* oxygen vacancy with 2 adjacent Hf replaced by 2 Al near the interface between amorphous HfO$_{2}$ and amorphous In$_{2}$O$_{3}$, distance from interface 1 into the amorphous HfO$_{2}$: 2.0 Å: HISS (remark: one site in one model; a metastable level in HSE06; the defect moves or rebonds away from this site; includes a wider rearrangement of the stack; involves a charge at which the stack's own anions bond to each other; the same calculation in HSE06 missed its lab check) +2/+1 trap level above the valence band edge of amorphous In$_{2}$O$_{3}$ 2.26 eV